DFT results

crystal; symmetry; theory; result
KMgZnBr5; C2/c, No. 15; r2SCAN+rVV10; "average net Bader charge per K atom 0.86 e; average net Bader charge per Mg atom 1.72 e; average net Bader charge per Zn atom 1.04 e; average net Bader charge per Br atom -0.72 e"
AgHf2S4; Fd-3m, No. 227; r²SCAN; "average net Bader charge per Ag atom 0.48 e; average net Bader charge per Hf atom 2.14 e; average net Bader charge per S atom -1.19 e"
FePd3; P63/mmc, No. 194; r²SCAN; "average net Bader charge per Fe atom 0.85 e; average net Bader charge per Pd atom -0.28 e"
KMnVCl6; P312; r2SCAN+U+rVV10; "average net Bader charge per K atom 0.88 e; average net Bader charge per Mn atom 1.46 e; average net Bader charge per V atom 1.80 e; average net Bader charge per Cl atom -0.69 e"
La3Ga4Si6; P-3m1, No. 164; r²SCAN; "average net Bader charge per La atom 1.43 e; average net Bader charge per Ga atom 0.16 e; average net Bader charge per Si atom -0.82 e"
VNi2Ru; P4/mmm, No. 123; r²SCAN; "average net Bader charge per V atom 1.16 e; average net Bader charge per Ni atom -0.29 e; average net Bader charge per Ru atom -0.59 e"
KAgHgSe2; C2/m, No. 12; r2SCAN+rVV10; "average net Bader charge per K atom 0.80 e; average net Bader charge per Ag atom 0.23 e; average net Bader charge per Hg atom 0.37 e; average net Bader charge per Se atom -0.70 e"
AmSe2At2; P-1, No. 2; r2SCAN+rVV10; "average net Bader charge per Am atom 1.56 e; average net Bader charge per Se atom -0.34 e; average net Bader charge per At atom -0.44 e"
Li2GeWO6; R3, No. 146; r²SCAN; "average net Bader charge per Li atom 0.92 e; average net Bader charge per Ge atom 2.52 e; average net Bader charge per W atom 3.12 e; average net Bader charge per O atom -1.24 e"
MgRhSi; Pnma, No. 62; r²SCAN; "average net Bader charge per Mg atom 1.63 e; average net Bader charge per Rh atom -1.62 e; average net Bader charge per Si atom -0.01 e"
Cs3PbCe3Te8; R-3m, No. 166; r2SCAN+rVV10; "average net Bader charge per Cs atom 0.78 e; average net Bader charge per Pb atom 0.76 e; average net Bader charge per Ce atom 1.72 e; average net Bader charge per Te atom -1.03 e"
RhMoO4; I41md, No. 109; r2SCAN+U; "average net Bader charge per Rh atom 1.53 e; average net Bader charge per Mo atom 2.60 e; average net Bader charge per O atom -1.03 e"
Ti2IrGa; F-43m; r²SCAN; "average net Bader charge per Ti atom 1.14 e; average net Bader charge per Ir atom -2.16 e; average net Bader charge per Ga atom -0.12 e"
SrAuF6; C2/m; r²SCAN; "average net Bader charge per Sr atom 1.77 e; average net Bader charge per Au atom 1.89 e; average net Bader charge per F atom -0.61 e"
ScIrPt2; P4/mmm; r²SCAN; "average net Bader charge per Sc atom 1.68 e; average net Bader charge per Ir atom -0.50 e; average net Bader charge per Pt atom -0.59 e"
C11H8N4; P21/m, No. 11; r2SCAN+rVV10; "average net Bader charge per C atom 0.42 e; average net Bader charge per H atom 0.07 e; average net Bader charge per N atom -1.30 e"
C24H26N2O14Zn2; P-1; r2SCAN+rVV10; "average net Bader charge per N atom -1.35 e; average net Bader charge per H atom 0.26 e; average net Bader charge per Zn atom 1.35 e; average net Bader charge per C atom 0.45 e; average net Bader charge per O atom -1.25 e"
EuIr3Ge7; R-3c; r²SCAN; "average net Bader charge per Eu atom 1.46 e; average net Bader charge per Ir atom -0.99 e; average net Bader charge per Ge atom 0.22 e"
ordered Hg0.5Cd0.5Te; Pmn21, No. 31; r2SCAN+rVV10; "average net Bader charge per Hg atom 0.18 e; average net Bader charge per Cd atom 0.60 e; average net Bader charge per Te atom -0.39 e"
Rb3U3TiS8; R-3m, No. 166; r2SCAN+rVV10; "average net Bader charge per Rb atom 0.81 e; average net Bader charge per U atom 2.00 e; average net Bader charge per Ti atom 1.64 e; average net Bader charge per S atom -1.26 e"
La7Sb; Fm-3m, No. 225; r²SCAN; "average net Bader charge per La atom 0.25 e; average net Bader charge per Sb atom -1.77 e"
Ti(SO4)2; C2/m; r2SCAN+rVV10; "average net Bader charge per Ti atom 2.41 e; average net Bader charge per S atom 4.03 e; average net Bader charge per O atom -1.31 e"
ScV2O6; Cm; r2SCAN+U; "average net Bader charge per Sc atom 2.15 e; average net Bader charge per V atom 2.28 e; average net Bader charge per O atom -1.12 e"
Li3Sr2C6O6N6F; P63/m, No. 176; r²SCAN; "average net Bader charge per Li atom 0.91 e; average net Bader charge per Sr atom 1.69 e; average net Bader charge per C atom 1.84 e; average net Bader charge per O atom -1.35 e; average net Bader charge per N atom -1.36 e; average net Bader charge per F atom -0.90 e"
C14H8N2O4; Pc, No. 7; r2SCAN+rVV10; "average net Bader charge per C atom 0.24 e; average net Bader charge per H atom 0.11 e; average net Bader charge per O atom -0.85 e; average net Bader charge per N atom -0.47 e"
LaGaOSe2; Pca21, No. 29; r²SCAN; "average net Bader charge per La atom 2.08 e; average net Bader charge per Ga atom 1.08 e; average net Bader charge per O atom -1.35 e; average net Bader charge per Se atom -0.90 e"
Ca4AlN; Cmcm; r2SCAN+rVV10; "average net Bader charge per Ca atom 1.25 e; average net Bader charge per Al atom -2.92 e; average net Bader charge per N atom -2.10 e"
Mg4IrPtSn2; P-6m2; r²SCAN; "average net Bader charge per Mg atom 1.55 e; average net Bader charge per Ir atom -3.22 e; average net Bader charge per Pt atom -2.77 e; average net Bader charge per Sn atom -0.11 e"
Sn4As2P; I-42m, No. 121; r2SCAN+rVV10; "average net Bader charge per Sn atom 0.57 e; average net Bader charge per As atom -0.70 e; average net Bader charge per P atom -0.90 e"
C2H12N6O6S2Zn; Fdd2, No. 43; r2SCAN+rVV10; "average net Bader charge per Zn atom 1.37 e; average net Bader charge per C atom 1.85 e; average net Bader charge per O atom -1.37 e; average net Bader charge per N atom -1.33 e; average net Bader charge per H atom 0.49 e; average net Bader charge per S atom 2.59 e"
Ruddlesden–Popper SrTb2Fe2O7; -; r2SCAN+U; "average net Bader charge per Sr atom 1.62 e; average net Bader charge per Tb atom 2.17 e; average net Bader charge per Fe atom 1.87 e; average net Bader charge per O atom -1.39 e"
Hf2Pd4Au3; C2/m, No. 12; r²SCAN; "average net Bader charge per Hf atom 1.88 e; average net Bader charge per Pd atom -0.46 e; average net Bader charge per Au atom -0.64 e"